Computed values

Formula & Symmetry & System & Theory & Result \\
\hline
CoPd & C2/m & (001) surface, 13.1 Å film & PBEsol & nearest-neighbor distance averaged over all atoms 2.496 Å; film thickness (nucleus to nucleus) 11.69 Å; smallest interatomic separation 2.431 Å \\
CuPt-ordered In0.5Ga0.5Sb (11-20) & - & d_slab = 6.8 Å & PBE & nearest-neighbor distance averaged over all atoms 2.736 Å; film thickness (nucleus to nucleus) 5.244 Å; smallest interatomic separation 2.675 Å \\
BiTaS2Se2 & Cm & two-dimensional (2D) nanosheet, 2-layer slab & PBE+D3(BJ) & nearest-neighbor distance averaged over all atoms 2.570 Å; thickness d from the bottommost to the topmost atom 9.643 Å; average interlayer distance d 6.102 Å \\
SrMg2N2 (11-20) & P-3m1 & d_slab = 5.5 Å & PBE & nearest-neighbor distance averaged over all atoms 2.202 Å; film thickness (nucleus to nucleus) 3.857 Å; smallest interatomic separation 2.052 Å \\
ZrMoN2 (11-20) & P-6m2 & d_slab = 9.0 Å & PBE & nearest-neighbor distance averaged over all atoms 2.117 Å; film thickness (nucleus to nucleus) 7.677 Å; smallest interatomic separation 2.034 Å \\
SnGeTe3Se & - & two-dimensional (2D) nanosheet & PBE & nearest-neighbor distance averaged over all atoms 2.770 Å; thickness d from the bottommost to the topmost atom 3.643 Å; a 3.940 Å; unit-cell parameter b 6.775 Å; average nearest-neighbor distance around Se (CN = 3) 2.689 Å; average nearest-neighbor distance around Te (CN = 3) 2.908 Å \\
NiFe (100) & C2 & d_slab = 6.0 Å & PBEsol & nearest-neighbor distance averaged over all atoms 2.429 Å; film thickness (nucleus to nucleus) 4.126 Å; smallest interatomic separation 2.418 Å \\
NbTa2O6 & P-3m1 & (10-10) surface, 9.4 Å film & PBE & nearest-neighbor distance averaged over all atoms 1.995 Å; film thickness (nucleus to nucleus) 8.741 Å; smallest interatomic separation 1.887 Å \\
GST (100) & P-1 & d_slab = 10.2 Å & PBEsol & nearest-neighbor distance averaged over all atoms 2.791 Å; film thickness (nucleus to nucleus) 8.941 Å; smallest interatomic separation 2.744 Å \\
AlB2P3 (11-20) & P3m1 & d_slab = 5.1 Å & PBE & nearest-neighbor distance averaged over all atoms 2.007 Å; film thickness (nucleus to nucleus) 4.350 Å; smallest interatomic separation 1.928 Å \\
nickel germanide & - & film, in (001) orientation,, thickness of about 9 Å, with substitution of the outermost Ge by Si & PBEsol & nearest-neighbor distance averaged over all atoms 2.289 Å; thickness d from the bottommost to the topmost atom 6.750 Å; shortest interatomic distance between a substituted site and the remainder of the film 2.212 Å \\
sodium tetrathiostannate (001) & P-421c & d_slab = 7.0 Å & PBE & nearest-neighbor distance averaged over all atoms 2.593 Å; film thickness (nucleus to nucleus) 6.089 Å; smallest interatomic separation 2.405 Å \\
CoNiSi4 & - & film, in (11-20) orientation,, t_film ≈ 9 Å, surface ∥ parent {110}_cubic, outermost Co → Ir & PBEsol & nearest-neighbor distance averaged over all atoms 2.304 Å; thickness d from the bottommost to the topmost atom 7.732 Å; shortest interatomic distance between a substituted site and the remainder of the film 2.367 Å \\
1T-tin diselenide & - & two-dimensional (2D) nanosheet, 3-layer slab & PBE+D3(BJ) & nearest-neighbor distance averaged over all atoms 2.729 Å; thickness d from the bottommost to the topmost atom 15.23 Å; average interlayer distance d 6.016 Å \\
SrCdAlSi2 (11-20) & P3m1 & d_slab = 4.3 Å & PBE & nearest-neighbor distance averaged over all atoms 2.650 Å; film thickness (nucleus to nucleus) 2.556 Å; smallest interatomic separation 2.480 Å \\
LuAl3 (0001) & P63/mmc & d_slab = 6.9 Å & r2SCAN & nearest-neighbor distance averaged over all atoms 2.794 Å; film thickness (nucleus to nucleus) 4.621 Å; smallest interatomic separation 2.640 Å \\
LiNbO3-type lithium tantalate (11-20) & - & d_slab = 10.3 Å & PBEsol & nearest-neighbor distance averaged over all atoms 1.897 Å; film thickness (nucleus to nucleus) 9.695 Å; smallest interatomic separation 1.795 Å \\
PdAuSn2 & - & film, in (10-10) orientation,, thickness of about 15 Å, with substitution of the outermost Sn by In & PBE & nearest-neighbor distance averaged over all atoms 2.756 Å; thickness d from the bottommost to the topmost atom 12.89 Å; shortest interatomic distance between a substituted site and the remainder of the film 2.719 Å \\
ordered Sn0.5Ge0.5O2 (100) & Cmmm & d_slab = 12.9 Å & PBEsol & nearest-neighbor distance averaged over all atoms 1.909 Å; film thickness (nucleus to nucleus) 12.57 Å; smallest interatomic separation 1.798 Å \\
cobalt(II) iodide & P-3m1 & two-dimensional (2D) nanosheet, 4-layer slab & rev-vdW-DF2 & nearest-neighbor distance averaged over all atoms 2.651 Å; thickness d from the bottommost to the topmost atom 21.68 Å; average interlayer distance d 6.258 Å \\
FeCoB2 & Pmn21 & (100) surface, 4.5 Å film & PBEsol & nearest-neighbor distance averaged over all atoms 1.931 Å; film thickness (nucleus to nucleus) 2.944 Å; smallest interatomic separation 1.798 Å \\
β-yttrium disilicate (110) & C2/m & d_slab = 16.3 Å & PBE & nearest-neighbor distance averaged over all atoms 1.750 Å; film thickness (nucleus to nucleus) 15.12 Å; smallest interatomic separation 1.627 Å \\
Sc2Pt (001) & Pnma & d_slab = 8.3 Å & PBE & nearest-neighbor distance averaged over all atoms 2.640 Å; film thickness (nucleus to nucleus) 6.836 Å; smallest interatomic separation 2.573 Å \\
osbornite (titanium nitride) & - & (001) facet, d_slab = 18.9 Å & PBEsol & nearest-neighbor distance averaged over all atoms 2.066 Å; film thickness (nucleus to nucleus) 16.92 Å; smallest interatomic separation 1.968 Å \\